Q: What does r²SCAN give for Re3Si4 [I4/mmm] (under 16 GPa pressure)?
A: The density of states within about 0.2 eV of the Fermi level is 0.353 states/eV per atom.

Q: What does vdW-DF-cx give for TiMoS3Se [P3m1] (+1.5% uniaxial strain along [11-20])?
A: The density of states within about 0.2 eV of the Fermi level is 0.361 states/eV per atom, the energy relative to the unstrained cell is 2.055 meV/atom and the uniaxial stress, positive in tension is 2.279 GPa.

Q: What does r2SCAN+D3(BJ) give for 3R-tantalum(IV) sulfide ((0001) biaxial strain, ε = -1%)?
A: The density of states within about 0.2 eV of the Fermi level is 0.726 states/eV per atom, the mean Fermi velocity is 2.774 10⁵ m/s, the energy relative to the unstrained cell is 3.479 meV/atom and the mean in-plane stress, positive in tension is -2.930 GPa.

Q: What does HSE12s+SOC give for Ga3ZnHf2 [R-3m]?
A: The density of states within about 0.2 eV of the Fermi level is 0.327 states/eV per atom.